Formula	Symmetry	System	Theory	Remark	Result
Bi₂RhZr₆	P6̄2m	silver replacing bismuth, 1 out of 6	r2SCAN meta-GGA	-	electronic DOS in a window of about ±0.4 eV centered on the Fermi energy 0.871 states/eV per atom
HfZrTaTe6	Cm	-	r²SCAN+D3(BJ)	-	a 15.14 Å; unit-cell parameter b 3.866 Å; unit cell dimension c 9.541 Å; ρ_calc 7.645 g cm⁻³; average nearest-neighbor distance 2.837 Å; β angle of the conventional unit cell 109.0 deg
Rh₆Mn₂B	Fm3̄m	-	DFT (PBEsol)	-	electronic DOS in a window of about ±0.4 eV centered on the Fermi energy 1.028 states/eV per atom; spin polarization P close to the Fermi level 44.95 %; max. atomic spin moment ms 3.511 μB
(001)-oriented orthorhombic perovskite CrCaO₃ surface	-	film 5.2 angstroms in thickness	HSE06 hybrid DFT	not the ground state	calculated energy gap 2.30 eV
Mo₅Sc	Cmmm	neutral scandium vacancy, 36-atom supercell, Sc-rich conditions	r²SCAN+SOC	-	formation enthalpy 3.58 eV
CoCuS₂	R3̄m	-	MACE-MPA-0 (machine-learned potential)	-	shear modulus (VRH average) 34.02 GPa; VRH-averaged elastic modulus E 89.52 GPa; second-order elastic constant C11 101.7 GPa; second-order elastic constant C12 38.08 GPa; second-order elastic constant C13 61.30 GPa; second-order elastic constant C33 306.2 GPa
BaRuIrAs2	-	(100) film, about 8 Å thick, with Rh for the outermost Ru	DFT-LDA	-	electronic DOS in a window of about ±0.2 eV centered on the Fermi energy 0.561 states/eV per atom
ZnPSeS₂	C2/m	two-dimensional (2D) nanosheet, 1-layer slab	GW (G0W0 from r²SCAN)	-	calculated smallest valence-to-conduction band gap at the same k-point 4.225 eV
Hf₄CaS₈	R3̄m	neutral hafnium vacancy (site 2 of 2), pure-element reservoirs, 26-atom supercell	SevenNet-l3i5 (machine-learned potential)	-	formation enthalpy 5.35 eV
Bi₁₂S₂₃I	Cm	-	rVV10	-	max. atomic spin moment ms 0.478 μB
BiSb₂Te₃	P3̄m1	neutral tellurium vacancy (next to 3 Bi and 3 Sb), 48-site supercell	r²SCAN+D3(BJ)	-	calculated E_gap (HOMO-LUMO) 0.000 eV
TaZrHf₂S₈	C2/m	two-dimensional (2D) nanosheet, 1-layer slab	rVV10	-	E_f -1.44 eV atom⁻¹